Re on Mo's site beside O on S's site in free-standing monolayer 2H-MoS2 / rev-vdW-DF2 / favoured charge state q for E_F in the middle of the gap: 1 e
h-BN (monolayer, free-standing), defect: Ga_B / dielectric-dependent range-separated hybrid r2SCAN / favoured charge state q for E_F in the middle of the gap: 0.00 e / most positive thermodynamically stable charge: 0.00 e / most negative stable charge state: -1 e
Ni on Se's site in free-standing monolayer InSe / dielectric-dependent range-separated hybrid r2SCAN / favoured charge state q for E_F in the middle of the gap: 0.00 e / most positive thermodynamically stable charge: 1 e / most negative stable charge state: -1 e
In_W defect in a free-standing 2H-WSe2 monolayer / dielectric-dependent range-separated hybrid r2SCAN / favoured charge state q for E_F in the middle of the gap: 0.00 e / most positive thermodynamically stable charge: 1 e / most negative stable charge state: -2 e
N-doped puckered GeSe monolayer, N on the Se sublattice, free-standing / HSE06 hybrid DFT / favoured charge state q for E_F in the middle of the gap: -1 e / most positive thermodynamically stable charge: 0.00 e / most negative stable charge state: -1 e
S on Hf's site in free-standing monolayer 1T-HfS2 / dielectric-dependent range-separated hybrid r2SCAN (remark: a charge is only barely stable) / favoured charge state q for E_F in the middle of the gap: 0.00 e / most positive thermodynamically stable charge: 2 e / most negative stable charge state: -2 e
S adatom defect in free-standing monolayer WS2 (2H phase) / HSE06 hybrid DFT / favoured charge state q for E_F in the middle of the gap: 0.00 e / exclusively stable charge state: 0.00 e
vanadium-substituted Mo site in free-standing monolayer 2H-MoSe2 / r2SCAN+rVV10 / favoured charge state q for E_F in the middle of the gap: -1 e
Zr interstitial inside the layer of free-standing monolayer 1T-ZrS2 / dielectric-dependent range-separated hybrid r2SCAN (remark: a further charge may be stable) / favoured charge state q for E_F in the middle of the gap: 2 e / most positive thermodynamically stable charge: 2 e / most negative stable charge state: 0.00 e
O-for-Cl substitution in a freestanding monolayer of BiOCl / rev-vdW-DF2 / favoured charge state q for E_F in the middle of the gap: -1 e
C on Te's site in free-standing monolayer 2H-MoTe2 / HSE06 hybrid DFT / favoured charge state q for E_F in the middle of the gap: 0.00 e / most positive thermodynamically stable charge: 0.00 e / most negative stable charge state: -1 e
substitutional defect Ti_Zr in an unsupported 1T-ZrSe2 sheet one monolayer thick / rev-vdW-DF2 / favoured charge state q for E_F in the middle of the gap: 0.00 e
H adatom on freestanding monolayer β-antimonene / rev-vdW-DF2 / favoured charge state q for E_F in the middle of the gap: 0.00 e
Ag adatom defect on a suspended 1T-SnS2 monolayer / HSE06 hybrid DFT / favoured charge state q for E_F in the middle of the gap: 1 e / most positive thermodynamically stable charge: 1 e / most negative stable charge state: 0.00 e
Al adatom on free-standing monolayer GaSe / HSE06 hybrid DFT / favoured charge state q for E_F in the middle of the gap: 1 e / most positive thermodynamically stable charge: 1 e / most negative stable charge state: -1 e
Ag on Pd's site beside a vacancy of Se in free-standing monolayer PdSe2 (pentagonal) / r2SCAN+rVV10 / favoured charge state q for E_F in the middle of the gap: 0.00 e
O adatom on freestanding 1L β-arsenene / HSE06 hybrid DFT / favoured charge state q for E_F in the middle of the gap: 0.00 e / exclusively stable charge state: 0.00 e